Task: estimate the r2SCAN+rVV10//rev-vdW-DF2 result for the reaction acac* → CH3C(CH)O* + CH3CO* on Ir(111) (acac: acetylacetonate) (remark: the same calculation in rev-vdW-DF2 missed its lab check).
Answer: transition-state energy relative to the adsorbed reactant 0.41 eV

Q: What does DD-RSH-CAM give for a Cl$_{\mathrm{i}}$ center in anatase TiO$_{2}$ (#141) (remark: a lower state may be missing; this method missed its lab check)?
A: The (3+/+) transition level above the valence band is 2.53 eV and the (3+/+) transition level below the conduction band is 2.13 eV.

Task: estimate the HISS result for oxygen vacancy with incorporated hydrogen near the interface between amorphous HfO$_{2}$ and the amorphous SiO$_{2}$ beneath it (1.2 Å into the a-HfO$_{2}$ from interface 1) (remark: one site in one model; a metastable level in HSE06; includes a wider rearrangement of the stack; its rebonding leaves an atom further out short of a bond; its depth differs with its charge; the same calculation in HSE06 missed its lab check).
Answer: trap energy E$_{T}$ − E$_{V}$ for the 0/-1 transition, with respect to the a-HfO$_{2}$ valence band 5.26 eV

Q: What does ωB97M-V/SMD//B3LYP-D4 with 12 explicit outer waters and a learned potential's vibrations give for the aqueous conversion of [Fe(C2H4NO2)2(H2O)2]⁺ (octahedral, sextet, ligand bound by 2 amine N and 2 carboxyl O) to [Fe(C2H4NO2)(C2H5NO2)(OH)(H2O)3]⁺ (octahedral, sextet, ligand bound by 1 amine N and 1 carboxyl O, protonated at amine N) (balanced by liquid water; ligand, in any protonation state: glycinate) (remark: not checked against measurements; unsure by about 10 kJ/mol)?
A: The change in standard Gibbs free energy at 25 °C is 22.0 kJ/mol.

Q: What does transition-state theory on HSE06-D3(BJ)//r2SCAN+rVV10 give for the reaction Zn(CH3)2(g) + H* → ZnCH3* + CH4(g) (exchange with a surface group; the molecule's C atom bonds to the surface group's H atom, and the rest of the molecule stays on the surface) at a surface P atom on H-covered 2×2 InP(001) surface (one H adsorbed on each dimer, 1.39 nm² slab cell) (remark: not checked against measurements)?
A: The log10 of the gas-surface reaction rate in s⁻¹ per free site at a reactant gas pressure of 1 Torr and 400 °C is -1.4, the log10 of the gas-surface reaction rate in s⁻¹ per free site at a reactant gas pressure of 1 Torr and 550 °C is -0.7, the log10 of the gas-surface reaction rate in s⁻¹ per free site at a reactant gas pressure of 1 Torr and 700 °C is -0.2, the log10 of the rate coefficient in s⁻¹ for crossing the barrier out of the adsorbed state at 400 °C is 4.3, the log10 of the rate coefficient in s⁻¹ for crossing the barrier out of the adsorbed state at 550 °C is 5.8 and the log10 of the rate coefficient in s⁻¹ for crossing the barrier out of the adsorbed state at 700 °C is 6.8.

Task: estimate the PBE0-D3(BJ) on r2SCAN+rVV10 geometries result for the reaction Si-O + HCl → Si-Cl + H-O of one molecule with one Si-O bond in organosilicate glass (SiCOH) with CH2 as a quarter of its bridges (modelled as Si32C16O48H32) (at the bond with the lowest transition state found) (remark: barely checked against measurements; the glass is a bond-switching model; probably about 0.2 eV too low, to judge by coupled cluster on molecules; the attacked bond doesn't fully break).
Answer: ΔE‡ relative to the molecule's lowest minimum beside the bond 1.39 eV

Task: estimate the DD-PBE0 on HSE06 geometries result for a vacancy of O next to a vacancy of O in α-quartz GeO2 (P3121) (charge -1, spin 1/2, about C2 symmetry, nucleus: Ge with 3 O at 1.80 to 1.82 Å, 2.74 Å from the atom with the most spin, mean of 2 alike).
Answer: C$_{Q}$(⁷³Ge) 53.6 MHz and net unpaired spin inside the atomic Voronoi polyhedron 0.207 electrons

Q: What does LAK on r2SCAN geometries give for an O atom (bonded to 1 Ga and 3 Zn; to 4 Zn without the defect; 2.72 Å from the defect) at interstitial H (charge -1; as H on metal; nearest metals Zn at 1.6 Å, Zn at 1.8 Å, Zn at 2.8 Å, Zn at 3.2 Å and Ga at 3.3 Å) in amorphous ternary oxide containing gallium and zinc in a mole ratio of 1 to 2 (remark: such values missed their lab check; a learned potential made the glass; usually not the lowest form at this charge; includes a lasting rearrangement of the glass)?
A: The ¹⁷O NMR quadrupolar coupling parameter C_Q is 2.36 MHz.

Q: What does r2SCAN+rVV10 give for the band of the Ge-H stretch of GeH bonded to three Ge (2 modes per cell) at the reacting site before the step Si2H6(g) → Si2H5* + H* (at two bonded surface atoms (bare Ge and bare Ge)) on Ge(110) covered with hydrogen except at the reacting site (computational cell 1.4 nm² in area)?
A: The intensity-weighted average harmonic wavenumber is 2033 cm^-1, the anharmonic wavenumber ν̃_anh (Morse approximation) is 1952 cm^-1 and the harmonic frequency of the deuterated isotopologue (D replacing H) is 1447 cm^-1.

Q: What does hybrid DFT (HSE06) give for Ge on Si's site in alpha-quartz SiO2 (P3221) (charge -1, spin 1/2, about C1 symmetry, nucleus: O with 1 Si at 1.58 Å and 1 Ge at 1.81 Å, 1.81 Å from the atom with the most spin) (remark: a lower, rearranged state exists)?
A: The Fermi contact hyperfine coupling a$_{iso}$ of ¹⁷O is -59.4 MHz, the anisotropic ¹⁷O hyperfine coupling constant b (A∥ = a + 2b) is -3.32 MHz, the ¹⁷O NQCC is -6.10 MHz, the electric field gradient asymmetry parameter is 0.30, the net unpaired spin inside the atomic Voronoi polyhedron is 0.025 electrons and the N$_{s}$↑ − N$_{s}$↓ in the atom's PAW sphere is 0.006 electrons.

Q: What does ωB97M-V//ωB97X-D3(BJ) give for the gas-phase dissociative ionization e⁻ + AlBr3(py) → AlBr3⁺ + pyridine + 2 e⁻ (py: pyridine) (remark: not checked against measurements)?
A: The thermochemical threshold at 0 K is 12.14 eV.

Task: estimate the DFT-PBEsol result for polar orthorhombic (Pca21) ZrO2 with Gd on 12.5% of the cation sites and Nb on 12.5% of the cation sites (stress-free, one quasi-random Zr24Gd4Nb4O64 cell, single domain, axis 1 the long one and 3 along the polarization as counted from fluorite) (remark: not checked against measurements; uncertain, as one strain is very soft).
Answer: piezoelectric modulus d$_{33}$ -4.0 pm/V, piezoelectric modulus d$_{31}$ -5.0 pm/V, piezoelectric modulus d$_{32}$ -3.1 pm/V, piezoelectric modulus d$_{15}$ -4.6 pm/V and piezoelectric modulus d$_{24}$ 12.3 pm/V

Task: estimate the rev-vdW-DF2 result for a substitutional copper impurity on a host site 4.5 Å below the stepped (211) face of rhodium (remark: this method missed its lab check on pure metals).
Answer: Cu_Rh defect formation energy with chemical potentials from solid Cu and solid Rh 0.42 eV

Q: What does RPBE//r2SCAN+rVV10 give for the reaction NMe2* + H* → HNMe2 (ligand's removal by adsorbed hydrogen; following HNMe2 → NMe2* + H*) on bare Mo(110) facet (slab model with a 1.12 nm² lateral cell) (remark: not checked against measurements)?
A: The reaction energy ΔE$_{r}$ to the isolated products is 0.98 eV.

Q: What does r2SCAN+rVV10 give for a free-standing (01-12) film of 8 cation layers cut from α (corundum, R-3c) Al2O3 (indexed on a 4.8 × 4.8 × 13.0 Å cell, with 1 NH3 taken up on each face per 24 Å² cell) (remark: not checked against measurements)?
A: The layer-averaged cation Bader charge (cation layer 1 from the surface, mean of top and bottom) is 2.50 e, the layer-averaged cation Bader charge (cation layer 2 from the surface, mean of top and bottom) is 2.51 e, the layer-averaged cation Bader charge (cation layer 3 from the surface, mean of top and bottom) is 2.52 e and the layer-averaged cation Bader charge (cation layer 4 from the surface, mean of top and bottom) is 2.52 e.

Task: estimate the DFT (LDA) result for Al-doped rutile TiO$_{2}$ with 4 Al replacing Ti and 2 O vacancies per 8 formula units (lowest-energy config. found, stress = 0, SG P1, ideal rutile axes, a ≤ b) (remark: the same calculation in PBEsol on the r2SCAN+rVV10 structure missed its lab check; the rutile cell is probably only metastable).
Answer: aa component of the electronic dielectric tensor 4.76, b-axis optical permittivity 4.76 and optical-frequency dielectric constant for E ∥ c 5.17